Calculated properties

Compound	Case	Functional	Remark	Result
hydroxylated monoclinic HfO2(-111), with 2.3 terminal OH and 2.3 bridging OH per nm², then modified (OH replaced by F: 4.6 per nm²)	recoil ejection of HfF from the surface, kick along the outward normal to the group HfF as a whole with ligands that it shared with its neighbours, which has 5 Hf-O, 1 Hf-F and 1 F-Hf bonds to the surface and whose Hf lies 1.19 Å below the highest atom, 1.31 nm² cell at 0 K, one trajectory after a recoil of 19.54 eV, the departing fragment being the kicked atoms with any ligands that hung on them, less any that have broken away	r2SCAN molecular dynamics	may be off, as the trajectory didn't conserve energy well	magnetic moment within the departing fragment's atomic spheres at 13.5 fs 0.00 μ_B; magnetic moment within the departing fragment's atomic spheres at 24.76 fs 0.00 μ_B; magnetic moment within the departing fragment's atomic spheres at 39.91 fs 0.00 μ_B; magnetic moment within the departing fragment's atomic spheres at 57.35 fs 0.00 μ_B; magnetic moment within the departing fragment's atomic spheres at 78.63 fs 0.00 μ_B; magnetic moment within the departing fragment's atomic spheres at 112.2 fs 0.00 μ_B
monolayer of MoS2, then modified (S replaced by 2 O: 11.5 per nm²)	recoil ejection of MoO4 from the surface, kick along the outward normal to the group MoO4 as a whole with ligands that it shared with its neighbours, which has 2 Mo-O and 3 O-Mo bonds to the surface and whose Mo lies 1.85 Å below the highest atom, 1.40 nm² cell at 0 K, one trajectory after a recoil of 24.06 eV, the departing fragment being the kicked atoms with any ligands that hung on them, less any that have broken away	r2SCAN molecular dynamics	-	magnetic moment within the departing fragment's atomic spheres at 190.41 fs 0.23 μ_B; magnetic moment within the departing fragment's atomic spheres at 215.84 fs 0.44 μ_B